Crystal; System; Functional; Remark; Contribution of the assigned motion to the band [%]
hydroxyl-covered (0001) facet of hexagonal-phase La₂O₃ (10.0 OH/nm²); "band of the bend of OH bonded to three La (mixed with the antisymmetric La-O stretch of OH bonded to three La; the 6th highest in wavenumber of 6 such; 6 modes per cell), 1.2 nm² supercell"; r2SCAN+rVV10; one of several forms of this termination; 62
β-Si₃N₄(0001) functionalized with NH₂ at 6.0/nm² and NH at 6.0/nm²; "band of the twist of NH2 bonded to two Si (mixed with the Mo-N stretch of N bonded to Mo and Si; Si-N stretch of N bonded to Mo and Si; one mode per cell) at the reacting site after the step N-MoF5* + N2H4 → N-MoF4(NHNH2)* + HF (earlier: MoF6 binds at N-H and loses F as HF; one surface proton had also moved), 1.5 nm² supercell"; r2SCAN+rVV10; the product may have lower forms; 53